First-principles data

When Mg3V2O5 (C2/m) is calculated with HSE, the magnetic moment per atom is 0.0 μB per atom.